First-principles data

According to r2SCAN+rVV10, Ag2 Pd1 Sn1 (Pm, no. 6) (uniaxial strain ∥ [100]: +1.6%) has a D(E) averaged from about 0.2 eV below to about 0.2 eV above E_F of 0.341 states/eV per atom, a strain energy of 0.901 meV atom⁻¹ and a stress along the uniaxial loading direction (positive for tension) of 1.151 GPa. At the r²SCAN level, Al1 As1 P2 Sb2 (P3m1, no. 156) (at the lattice parameters of In2AlP2As) shows a D(E) averaged from about 0.2 eV below to about 0.2 eV above E_F of 0.532 states/eV per atom.